First-principles data

When EuCo4P3 (europium cobalt phosphide) [#123] is calculated with PBEsol, the C13 is 90.45 GPa, the C33 is 124.6 GPa, the C44 is 84.37 GPa, the highest spin moment of any atom is 6.663 Bohr magnetons, the Poisson's ratio (Hill) is 0.242 and the polycrystalline longitudinal sound velocity is 5.649 km s⁻¹. When Sr2CoPt3Si4 [P-4m2] is calculated with PBEsol, the C13 is 100.5 GPa, the C33 is 178.5 GPa, the C44 is 68.50 GPa, the highest spin moment of any atom is 0.772 Bohr magnetons, the Poisson's ratio (Hill) is 0.313 and the polycrystalline longitudinal sound velocity is 4.693 km s⁻¹. We ran r2SCAN on Sc2Co3Al [P63/mmc] (on the lattice of Sc2Co3In) and found that its C13 is 38.91 GPa, its C33 is 118.3 GPa, its C44 is 11.26 GPa, its highest spin moment of any atom is 1.788 Bohr magnetons and its Poisson's ratio (Hill) is 0.329. We ran PBEsol on Fe4Al3Ge (iron aluminum germanide) [#123] and found that its C13 is 141.7 GPa, its C33 is 306.6 GPa, its C44 is 141.7 GPa, its highest spin moment of any atom is 0.700 Bohr magnetons, its Poisson's ratio (Hill) is 0.258 and its polycrystalline longitudinal sound velocity is 7.175 km s⁻¹. When Ti2PtNiGe2 (titanium platinum nickel germanide) [#160] is calculated with PBEsol, the C13 is 104.5 GPa, the C33 is 285.3 GPa, the C44 is 70.16 GPa, the Poisson's ratio (Hill) is 0.304, the polycrystalline longitudinal sound velocity is 5.505 km s⁻¹ and the aggregate shear-wave velocity V_S is 2.922 km s⁻¹. When Ba4 Br1 Sb1 Te2 [#139] is calculated with r2SCAN, the C13 is 9.01 GPa, the C33 is 56.17 GPa, the C44 is 10.86 GPa, the Poisson's ratio (Hill) is 0.253, the polycrystalline longitudinal sound velocity is 3.209 km s⁻¹ and the aggregate shear-wave velocity V_S is 1.844 km s⁻¹. When intermetallic Ta2W2Co [#139] (at the lattice parameters of Ta2W2Ru) is calculated with PBEsol, the C13 is 151.8 GPa, the C33 is 286.9 GPa, the C44 is 89.04 GPa, the highest spin moment of any atom is 1.311 Bohr magnetons, the Poisson's ratio (Hill) is 0.326 and the polycrystalline longitudinal sound velocity is 4.483 km s⁻¹. When Xe [P63/mmc] is calculated with vdW-DF3-opt2, the C13 is 1.80 GPa, the C33 is 9.19 GPa, the C44 is 2.17 GPa and the Poisson's ratio (Hill) is 0.253. We ran PBEsol on NaLuTe2 (sodium lutetium telluride) [#166] and found that its C13 is 19.50 GPa, its C33 is 47.15 GPa, its C44 is 19.49 GPa, its Poisson's ratio (Hill) is 0.242, its polycrystalline longitudinal sound velocity is 3.099 km s⁻¹ and its aggregate shear-wave velocity V_S is 1.808 km s⁻¹. When intermetallic Co4Pd5In [#123] is calculated with r2SCAN, the C13 is 147.6 GPa, the C33 is 208.0 GPa, the C44 is 92.01 GPa, the highest spin moment of any atom is 2.223 Bohr magnetons, the Poisson's ratio (Hill) is 0.336 and the polycrystalline longitudinal sound velocity is 4.890 km s⁻¹. We ran r2SCAN on CaCrCl6 (calcium chromium chloride) [#148] and found that its C13 is 19.34 GPa, its C33 is 46.51 GPa, its C44 is 17.68 GPa, its highest spin moment of any atom is 2.410 Bohr magnetons, its Poisson's ratio (Hill) is 0.289 and its polycrystalline longitudinal sound velocity is 4.092 km s⁻¹. When W2VO6 (tungsten vanadium oxide) [#136] is calculated with HSE06, the C13 is 181.2 GPa, the C33 is 451.0 GPa, the C44 is 128.3 GPa, the highest spin moment of any atom is 1.631 Bohr magnetons, the Poisson's ratio (Hill) is 0.294 and the polycrystalline longitudinal sound velocity is 7.235 km s⁻¹.